Calculated properties

GeSiP2Cl2 (#25) by r2SCAN+rVV10 → density of states within about 0.2 eV of the Fermi level 0.310 states/eV per atom
PbAuOF (#129) by GGA-PBE (remark: doubtful) → density of states within about 0.2 eV of the Fermi level 0.159 states/eV per atom
antiperovskite Sc3AlC (Pm-3m), on the lattice of Sc3GaC by GGA-PBE (remark: doubtful) → density of states within about 0.2 eV of the Fermi level 0.200 states/eV per atom
Ta5CN4 (#166), at p = 3 GPa by r²SCAN → density of states within about 0.2 eV of the Fermi level 0.337 states/eV per atom
NbNiSi4 (#22) by SCAN → density of states within about 0.2 eV of the Fermi level 0.664 states/eV per atom
antiperovskite Sc3InB (Pm-3m), at 12 GPa by AM05 → density of states within about 0.2 eV of the Fermi level 1.091 states/eV per atom
TaSnS4, ultrathin sheet by PBEsol+SOC → density of states within about 0.2 eV of the Fermi level 0.413 states/eV per atom
Pb2Si3C3Sn2 (R3m), at 8 GPa by r²SCAN → density of states within about 0.2 eV of the Fermi level 0.254 states/eV per atom